{"compound": "CaAgF3", "space_group": "R3c, No. 161", "system": "Ag_Ca (q = 0), 30-atom simulation cell", "method": "r²SCAN", "net spin moment of the cell [μB]": 1, "largest spin moment on one atom [μB]": 0.573}